Simulation summary

With HSE06, we obtain for hexagonal ZrP [P63/mmc] a density of states within about 0.4 eV of the Fermi level of 0.254 states/eV per atom.
Calculations on alpha-tin [Fd-3m] with OFR2 yield a density of states within about 0.4 eV of the Fermi level of 0.077 states/eV per atom.